Calculated properties

Calculations on C substituting for N (site 1 of 2) in orthorhombic MgSiN2 in Pna21 (1 in 16) with DFT (LDA) yield a M_tot per cell of 1 μB and a maximum spin magnetic moment on a single atom of 0.575 μB.
Calculations on a N-on-O substitution (N_O) (next to 3 Mg and 1 Zn) in ordered Mg0.5Zn0.5O in P3m1 (1 in 18) with PBEsol+U yield a M_tot per cell of 0.999 μB and a maximum spin magnetic moment on a single atom of 0.430 μB.
With DFT-r2SCAN, we obtain for Mo substituting for Ta (site 1 of 2) in LuScTa2O8 in P2 (1 in 4) a M_tot per cell of 1 μB and a maximum spin magnetic moment on a single atom of 0.827 μB.
With r2SCAN+D3(BJ), we obtain for an As-on-S substitution (As_S) (site 4 of 4) in SrB4S7 in Pmn21 (7.14% As) a M_tot per cell of 1 μB and a maximum spin magnetic moment on a single atom of 0.380 μB.
With DFT-r2SCAN, we obtain for a neutral Zr antisite on the Pb site (Zr_Pb) in ordered PbZr0.5Ti0.5O3 in Pmm2 (30-atom cell) (remark: doubtful) a M_tot per cell of 1.901 μB.
With PBEsol+D3(BJ), we obtain for a neutral N interstitial in Ge3N4 in P31c (28-atom cell) a M_tot per cell of 1 μB and a maximum spin magnetic moment on a single atom of 0.726 μB.
With PBE+D3, we obtain for a N-on-O substitution (N_O) (3-fold site) in ordered In0.5Al1.5O3 in R3 (16.7% N) a M_tot per cell of 1 μB and a maximum spin magnetic moment on a single atom of 0.277 μB.
Calculations on a neutral Sr vacancy (V_Sr) in cubic SrF2 (24-atom cell) with mBJ yield a M_tot per cell of 2 μB and a maximum spin magnetic moment on a single atom of 0.250 μB.
Calculations on a N-on-O substitution (N_O) (4-fold site) in LiMgVO4 in Cmcm (1 in 16) with DFT-PBE yield a M_tot per cell of 0.998 μB and a maximum spin magnetic moment on a single atom of 0.498 μB.
Calculations on a neutral Sb vacancy (V_Sb) (next to 1 Al and 3 In) in ordered In0.5Al0.5Sb in P3m1 (36-atom cell) with DFT-r2SCAN (remark: doubtful) yield a M_tot per cell of 0.249 μB and a maximum spin magnetic moment on a single atom of 0.020 μB.
Calculations on a neutral Si vacancy (V_Si) (site 4 of 5) in ordered Ge0.5Si2.5N4 in Pm (28-atom cell) with DFT-r2SCAN yield a M_tot per cell of 4 μB and a maximum spin magnetic moment on a single atom of 0.675 μB.
Calculations on a Pb-on-Sb substitution (Pb_Sb) (site 1 of 3) in a sheet of BiSb3Se2Te4 (1 in 6) with DFT-PBE (remark: doubtful: the moment doesn't fit the electron count, so bands are partly filled on this k-mesh) yield a M_tot per cell of 0.778 μB and a maximum spin magnetic moment on a single atom of 0.065 μB.
Calculations on an As-on-S substitution (As_S) (site 2 of 3) in ordered Sr0.2Ca0.8S in R-3m (1 in 15) with DFT-PBEsol yield a M_tot per cell of 1 μB and a maximum spin magnetic moment on a single atom of 0.232 μB.
Calculations on a neutral F interstitial defect (F_i) in B4 MgO (36-atom cell) with DFT-PBE yield a M_tot per cell of 0.927 μB and a maximum spin magnetic moment on a single atom of 0.096 μB.
Calculations on a neutral Ba vacancy (V_Ba) in matlockite-type BaFCl in P4/nmm (24-atom cell) with DFT (LDA) yield a M_tot per cell of 2 μB and a maximum spin magnetic moment on a single atom of 0.245 μB.
With PBE+D3, we obtain for a F-on-O substitution (F_O) (next to 3 Ca and 3 Sr) in Sr2CaO3 in P-3m1 (under -2.4% of biaxial strain in the (0001) plane ({111} on the underlying cubic axes), 1 in 12) (remark: doubtful) a M_tot per cell of 0.386 μB and a maximum spin magnetic moment on a single atom of 0.049 μB.
Calculations on a Sb-on-Sn substitution (Sb_Sn) in PbSnF4 in C2221 (1 in 4) with DFT (LDA) (remark: doubtful) yield a M_tot per cell of 0.334 μB and a maximum spin magnetic moment on a single atom of 0.071 μB.
With PW91, we obtain for a Ge-on-P substitution (Ge_P) in beta-BaZrP2O8 (1 in 6) a M_tot per cell of 1 μB and a maximum spin magnetic moment on a single atom of 0.408 μB.
With DFT-PBE, we obtain for a neutral P vacancy (V_P) in cubic AlP (54-atom cell) (remark: doubtful: the moment doesn't fit the electron count, so bands are partly filled on this k-mesh) a M_tot per cell of 0.747 μB and a maximum spin magnetic moment on a single atom of 0.031 μB.
With PBE+D3(BJ), we obtain for an Al-on-Sn substitution (Al_Sn) in a sheet of ZnSnBr6 (1 in 4) a M_tot per cell of 1 μB and a maximum spin magnetic moment on a single atom of 0.125 μB.
Calculations on a neutral O vacancy (V_O) in MgCr2O4 in I41/amd (28-atom cell) with DFT-PBE yield a M_tot per cell of 0.000 μB and a maximum spin magnetic moment on a single atom of 3.179 μB.
Calculations on V substituting for Zr (8-fold site) in Zr3GeO8 in I-42m (1 in 6) with DFT (LDA) yield a M_tot per cell of 1 μB and a maximum spin magnetic moment on a single atom of 1.150 μB.
Calculations on a neutral In vacancy (site 4 of 4) in In4GaP5 in Cm (30-atom cell) with RPBE (remark: doubtful) yield a M_tot per cell of 1 μB.
With WC, we obtain for a C-on-N substitution (C_N) in willemite-II Si3N4 in I-43d (1 in 16) a M_tot per cell of 1 μB and a maximum spin magnetic moment on a single atom of 0.365 μB.